Calculated properties

| formula | symmetry | functional | result |
|---|---|---|---|
| CeIrCu | Imma, no. 74 | r²SCAN | V/N 17 Å3/atom |
| CoIn7As8S32 | I-4, no. 82 | r2SCAN+rVV10 | formation enthalpy -0.3 eV/atom |